PW6B95-D3(BJ)//ωB97X-D3(BJ) run on gas-phase reaction EtCpRh(CO)2 + HCl → RhCl(CO)2 + EtCpH, EtCpH: 1-ethylcyclopentadiene (remark: the same calculation in ωB97M-V missed its lab check on transition metals' reaction enthalpies) finished: reaction enthalpy at 298 K = 100.6 kJ/mol
CCSD(T)//PBE0-D3(BJ) run on gas-phase reaction PtF5 → PtF4 + F (remark: not checked against measurements; the program warned about an electronic state; spin-orbit coupling is treated only roughly) finished: reaction enthalpy at 298 K = 126.9 kJ/mol